Calculated properties

ScHf7B8C4 (space group R3m) by DFT (r2SCAN) -> formation enthalpy -1.0 eV/atom
rubidium copper tantalum telluride (Rb2CuTaTe4) (space group Fddd) by DD-RSH-CAM with spin-orbit coupling -> calculated smallest vertical gap relative to the band gap Eg, both from DD-RSH-CAM 0.31 eV
CuHgCdInS4 (space group I-4), (110)-oriented surface by r2SCAN+rVV10 -> E_surf 0.6 J m-2
scandium gallium oxide (Sc3GaO6) (space group R-3) by DFT (r2SCAN) -> formation enthalpy -3.4 eV/atom
α-nickel(II) sulfide by DFT (r2SCAN) -> largest atom-resolved magnetic moment 1.21 μB, saturation magnetisation μ_0M_s 0.00 T, energy gain of the FM state over the most stable alternative spin configuration -272 meV per magnetic atom; vs measured: ordered moment = 1.5 μB (B8, for Ni, 0 K)
LiCuO2 (space group P21/c) by r2SCAN+U with the gap of HSE06, with independent particles -> thin-film extinction coefficient (k) at λ = 248 nm 2.37, film n at 248 nm 1.01
MnIn2O4 (space group Fd-3m) by r2SCAN+U -> theoretical density 6.25 g/cm³, formation energy ΔEcp relative to the most competing phases -6 meV/atom
sodium zinc antimonide (NaZnSb) (space group P4/nmm) by DFT (r2SCAN) -> shear modulus 15 GPa, modulus of elasticity 39 GPa
Ti10O13N3 (space group Cm) by DFT (r2SCAN) -> formation enthalpy -2.9 eV/atom
Cs3TaNb2O6F6 (space group Pc) by DFT (r2SCAN) -> maximum longitudinal piezoelectric constant e33 4.94 C/m2, maximum longitudinal piezoelectric strain coefficient 178.6 pC/N, highest longitudinal piezoelectric g constant 169.2 mV m/N, highest piezoelectric charge constant in shear 376.2 pC/N, hydrostatic piezoelectric strain constant 27.5 pC/N, highest piezoelectric coupling k² for thickness-longitudinal vibration 49.5 %
PbSnS2 (space group P21/c), temperature: 600, bands: hse06, carriers: electrons, doping: 19 by AMSET without the carriers' screening of phonons (r2SCAN's bands fitted to HSE06's, with spin-orbit coupling) -> μn at 600 K from AMSET 40 cm²/(V s), electron drift mobility along the second-best axis at T = 600 K from AMSET 29 cm²/(V s), fraction of electron scattering due to polar phonons in the pure crystal at 600 K 96 %, Fröhlich scattering rate for electrons in the pristine material at 600 K 123.4 per ps, μe (n = 10¹⁹ cm⁻³, 600 K, AMSET) 37 cm²/(V s), electron conductivity σn at 600 K (10¹⁹ electrons/cm³, AMSET) 59 S/cm
TaMoCN (space group P3m1) by DFT (r2SCAN) -> average volume per atom 11 A^3/atom